Calculated properties

- Tl₂ZnSnO₆ (Ibca, orthorhombic), (111) facet: DFT-r2SCAN VBM depth below vacuum 6.46 eV
- MgIn2SnN4 (Pmn21), (110) surface: DFT-r2SCAN VBM depth below vacuum 5.19 eV